Computed values

Crystal  Symmetry  Case  observed  Method  Result
monoclinic Ba2GaSe3  C2  -  -  r2SCAN  density 5.02 g/cm³; energy above competing phases 133 meV/atom; cohesive energy 4.11 eV/atom; states at Fermi level 0.04 per eV per atom
YCu3O3  Pnna  -  -  r2SCAN  density 5.78 g/cm³; energy above competing phases 36 meV/atom; cohesive energy 5.15 eV/atom
trigonal Bi2O3  P3  -  Bi2O3 (P21/c): cohesive energy 1735.6 kJ/mol (298 K, standard enthalpy of atomisation); Bi2O3 (α (bismite), P21/c): density 9.371 g/cm³ (298 K, X-ray density)  r2SCAN  density 7.56 g/cm³; energy above competing phases 132 meV/atom; cohesive energy 3.77 eV/atom
monoclinic Ga2N  P2_1  spin polarization neglected  -  r2SCAN  density 6.04 g/cm³; cohesive energy 3.90 eV/atom; states at Fermi level 0.049 per eV per atom
orthorhombic InVMoF6  Ima2  -  -  r2SCAN  density 3.94 g/cm³; energy above competing phases 140 meV/atom; cohesive energy 4.54 eV/atom; states at Fermi level 0.15 per eV per atom
orthorhombic Sr2Y2Se5  Pnma  -  -  r2SCAN  density 4.80 g/cm³; energy above competing phases 24 meV/atom; cohesive energy 4.99 eV/atom
Zr2WN4  C2/m  -  -  r2SCAN  density 8.17 g/cm³; cohesive energy 6.78 eV/atom; states at Fermi level 0.339 per eV per atom
hexagonal Hf3O5  P6_3/mmc  -  -  r2SCAN  density 10.56 g/cm³; energy above competing phases 274 meV/atom; cohesive energy 7.46 eV/atom; states at Fermi level 0.16 per eV per atom
orthorhombic TiMnGe2  Pbam  -  -  r2SCAN  density 6.95 g/cm³; energy above competing phases 36 meV/atom; cohesive energy 4.32 eV/atom; states at Fermi level 0.44 per eV per atom
cubic Zr3VPd4Pb4  P-43m  -  -  r2SCAN  density 9.98 g/cm³; energy above competing phases 95 meV/atom; cohesive energy 4.56 eV/atom; states at Fermi level 0.14 per eV per atom
triclinic CaGa2WTe6  P1  -  -  r2SCAN  density 5.84 g/cm³; energy above competing phases 77 meV/atom; cohesive energy 3.48 eV/atom; states at Fermi level 0.15 per eV per atom
TiWO4  P2/m  -  -  r²SCAN+U  density 7.41 g/cm³; energy above competing phases 13 meV/atom
triclinic NbIn2Sn  P-1  spin polarization neglected  -  r2SCAN  density 7.63 g/cm³; cohesive energy 3.69 eV/atom; states at Fermi level 0.414 per eV per atom
CrFeGe  Pmmn  -  -  r2SCAN  density 7.44 g/cm³; energy above competing phases 145 meV/atom; cohesive energy 3.91 eV/atom; states at Fermi level 0.31 per eV per atom
orthorhombic ZnAl2SiO6  Cmcm  -  -  r2SCAN  density 4.30 g/cm³; energy above competing phases 28 meV/atom; cohesive energy 5.94 eV/atom
YNiO2  C2/m  -  -  r²SCAN+U  density 4.85 g/cm³; energy above competing phases 298 meV/atom
orthorhombic Zr2IrSn  Pnma  -  -  r2SCAN  density 9.61 g/cm³; energy above competing phases 41 meV/atom; cohesive energy 6.21 eV/atom; states at Fermi level 0.69 per eV per atom
monoclinic Y2MgSiO6  P2_1/c  -  -  r²SCAN+U  density 4.39 g/cm³
tetragonal Y4Fe3CoB4  P-42m  -  -  r2SCAN  density 5.46 g/cm³; energy above competing phases 46 meV/atom; cohesive energy 5.32 eV/atom; states at Fermi level 0.56 per eV per atom
Fe2Al5  P4/mmm  -  Fe2Al5 (Cmcm): density 3.963 g/cm³ (X-ray)  r2SCAN  density 4.07 g/cm³; energy above competing phases 116 meV/atom; cohesive energy 4.02 eV/atom; states at Fermi level 0.36 per eV per atom
trigonal HgGaAsPo  P3m1  -  -  r2SCAN  density 7.71 g/cm³; energy above competing phases 162 meV/atom; cohesive energy 2.18 eV/atom; states at Fermi level 0.14 per eV per atom
monoclinic AgCo2InTe6  P2_1  -  -  r²SCAN+rVV10  density 6.91 g/cm³; energy above competing phases 82 meV/atom; cohesive energy 3.25 eV/atom; states at Fermi level 0.19 per eV per atom
K2ReCl2F4  I4/mmm  -  -  r2SCAN  density 3.33 g/cm³; energy above competing phases 1 meV/atom; cohesive energy 4.08 eV/atom
triclinic CuCoF3  P-1  -  -  r²SCAN+U  density 5.12 g/cm³; energy above competing phases 37 meV/atom; states at Fermi level 0.03 per eV per atom
monoclinic Ca5GeP2  C2/c  -  -  r2SCAN  density 2.62 g/cm³; energy above competing phases 8 meV/atom; cohesive energy 3.73 eV/atom
orthorhombic Sc2MoN4  P2_12_12  -  -  r2SCAN  density 5.07 g/cm³; energy above competing phases 104 meV/atom; cohesive energy 6.03 eV/atom
monoclinic CoInTeO5  P2_1/c  -  -  r²SCAN+U+rVV10  density 5.91 g/cm³; energy above competing phases 131 meV/atom
monoclinic LaBiZnO4  P2_1/c  -  -  r²SCAN+rVV10  density 7.44 g/cm³; energy above competing phases 30 meV/atom; cohesive energy 5.13 eV/atom
NaZnAl2N3  C2/m  -  -  r2SCAN  density 3.46 g/cm³; energy above competing phases 101 meV/atom; cohesive energy 4.33 eV/atom
tetragonal InSbO4  P-42_1m  spin polarization neglected  InSbO4 (monoclinic): density 6.89 g/cm³  r2SCAN  density 6.81 g/cm³; cohesive energy 4.43 eV/atom
Pt9Si  Cmcm  -  -  r2SCAN  density 19.15 g/cm³; energy above competing phases 10 meV/atom; cohesive energy 5.81 eV/atom; states at Fermi level 1.24 per eV per atom
orthorhombic SrAg3GaSe4  Pca2_1  -  -  r2SCAN  density 5.67 g/cm³; energy above competing phases 22 meV/atom; cohesive energy 3.39 eV/atom